Formula & Case & Method & Remark & Result \\
\hline
aqueous [Ni(C3H4N2)(OH)(H2O)4]⁺ & octahedral, triplet, ligand bound by 1 ring N, protonated at ring N; ligand, in any protonation state: imidazole & B3LYP-D4/C-PCM with no outer waters & - & internuclear distance between the most positively charged H and the O bonded to it 0.971 Å; ZPVE 483.3 kJ/mol; coordination number of nickel 6 \\
[CrO₂F₂(OH)]⁻(aq) & trig. bipyramidal, 2S + 1 = 1 & B3LYP-D4/C-PCM with no outer waters & - & internuclear distance between the most positively charged H and the O bonded to it 0.973 Å; ZPVE 63.7 kJ/mol; coordination number of chromium 5 \\
[VO₂Cl(H₂O)₃] in water & distorted octahedron, spin multiplicity 1 & B3LYP-D4/C-PCM with no outer waters & - & internuclear distance between the most positively charged H and the O bonded to it 0.972 Å; ZPVE 215.9 kJ/mol; coordination number of vanadium 6 \\
[Sc(OH)₂(H₂O)₄]⁺ dissolved in water & octahedral, S = 0 & B3LYP-D4/C-PCM with no outer waters & a structure keeps a stray imaginary mode & internuclear distance between the most positively charged H and the O bonded to it 0.971 Å; ZPVE 315.3 kJ/mol; coordination number of scandium 6 \\
[Ta(NH₂O)(OH)₄(H₂O)] in water & distorted pentagonal bipyramidal, singlet, ligand bound by 1 O on N and 1 amine N; ligand, in any protonation state: hydroxylamine & B3LYP-D4/C-PCM with no outer waters & - & internuclear distance between the most positively charged H and the O bonded to it 0.972 Å; ZPVE 283.6 kJ/mol; coordination number of tantalum 7 \\
aqueous [Co(C6H5O)(H2O)5]⁺ & octahedral, quartet, ligand bound by 1 phenolic O; ligand, in any protonation state: phenolate & B3LYP-D4/C-PCM with no outer waters & - & internuclear distance between the most positively charged H and the O bonded to it 0.971 Å; ZPVE 566.1 kJ/mol; coordination number of cobalt 6 \\
[In(C₃H₆NO₃)(H₂O)₄]²⁺(aq) & octahedral, singlet, ligand bound by 1 amine N and 1 carboxyl O, protonated at alcohol O; ligand, in any protonation state: L-serinate & B3LYP-D4/C-PCM with no outer waters & - & internuclear distance between the most positively charged H and the O bonded to it 0.974 Å; ZPVE 534.4 kJ/mol; coordination number of indium 6 \\
[TeCl₃(OH)(H₂O)] in water & distorted square-based pyramidal, singlet spin state & B3LYP-D4/C-PCM with no outer waters & - & internuclear distance between the most positively charged H and the O bonded to it 0.974 Å; ZPVE 106.3 kJ/mol; coordination number of tellurium 5 \\